monoclinic BaC4N4PbS4 (C2); DFT (r2SCAN); crystal density 3.350 g cm⁻³; avg. NN distance rNN 1.531 angstrom; unit cell dimension a 10.18 angstrom; cell length b 6.698 angstrom; unit-cell parameter c 8.388 angstrom; lattice angle β of the conventional cell 90.35 °
BaCaN4 (C2), -2% biaxial strain in the (001) plane; r²SCAN+D3(BJ); density of states N(E) averaged over approximately EF ± 0.2 eV 0.457 states/eV per atom